r²SCAN+rVV10 run on Rb5NpO5 (C2/m, No. 12) finished: modulus of the Np atomic spin moment with SO coupling = 0.94 μB